First-principles data

near-interface O vacancy in GeO<sub>2</sub>/Ge(111), a-GeO<sub>2</sub> side, 3.6 Å from interface 1, site with 2 Ge nearest neighbors by HSE06 (remark: one site in one model; one charge is only metastable; this method missed its lab check) → 0/-1 CTL with respect to the VBM of Ge 1.59 eV, CTL (0/-1) depth below the Ge CBM -0.93 eV, (0/-1) charge transition level above the VBM of amorphous GeO<sub>2</sub> 4.99 eV, thermodynamic transition level (0/-1), energy below the conduction band minimum of amorphous GeO<sub>2</sub> 0.19 eV, 0/-2 CTL with respect to the VBM of Ge 1.39 eV, CTL (0/-2) depth below the Ge CBM -0.73 eV
H interstitial near the HfO<sub>2</sub>–Ge(001) interface, 0.2 Å into the amorphous HfO2 from interface 1, the upper (001) face of Ge against HfO2, bonded to 1 O at charge +1, bonded to 1 O at charge -1 by HISS (remark: one site in one model; includes a wider rearrangement of the stack; the H stays a proton, with its electrons on the stack's own atoms; its depth differs with its charge; the same calculation in HSE06 missed its lab check) → +1/-1 CTL with respect to the VBM of Ge 0.87 eV